DFT results

Mg₂SnSiO₆ (R3, no. 146) / LDA / hole mass (harmonic mean over directions): 2.030 m_e / shear modulus (Hill average): 103.1 GPa / Young's modulus (Hill average): 259.9 GPa / highest zone-centre vibration of the computed cell: 711.2 cm⁻¹ / energy of mixing from MgSiO3 and MgSnO3 in the R-3 structure: 29.02 meV/atom / Poisson's ratio (Hill average): 0.260
Ba₂SbZnN (P4/mmm, no. 123) / SevenNet-l3i5 (machine-learned potential) / volume: 30.8 Å³ per atom
3R-AgAlO₂ / SevenNet-l3i5+D3(BJ) (machine-learned potential) / formation energy: -2.01 eV per atom
Au2GeSe2Te (Imm2) / HSE06 / formation energy: -0.07 eV per atom
Ba₂PI (P3̄m1, no. 164) / HSE03 / theoretical band gap: 1.89 eV
W₄NbC₅ (Amm2, no. 38) / PBEsol / bulk modulus: 381 GPa
SrRhGe₃ (I4mm, no. 107) / PET-OMat-S (machine-learned potential) / bulk modulus: 78 GPa
PdAg (P6̄m2, no. 187) / BEEF-vdW / density of states within about 0.2 eV of the Fermi level: 0.498 states/eV per atom / mean Fermi velocity: 6.269 10⁵ m/s / Drude plasma energy (mean over directions): 5.932 eV / Drude plasma energy (in the basal plane): 6.065 eV / Drude plasma energy (along c): 5.657 eV / resistivity times mean free path, ρλ (mean over directions): 9.885 10⁻¹⁶ Ω m²
Be₂PbZnTe₄ (P3m1, no. 156), fixed Be₂HgZnTe₄ cell / r2SCAN (remark: without LO-TO splitting) / highest zone-center phonon frequency: 488 cm⁻¹
L12 CrPd₃ / PET-OMat-S (machine-learned potential) (remark: not the ground state) / lowest optical phonon at the zone centre (negative if imaginary): 139.5 cm⁻¹
HfZrCo₂As₂ (P4̄m2, no. 115) / PBEsol+U / bulk modulus: 175 GPa
Rb₂SeI₄ (I4/mmm, no. 139) / r2SCAN / mean electron effective mass: 0.54 electron masses